Simulation summary

vdW-DF-cx gives Mg2Pd3Zn4(001) [C2/m, No. 12] (thickness t = 15.0 Å) (remark: doubtful: it includes the strain energy of another functional's geometry) a surface energy of 1.9 J/m^2.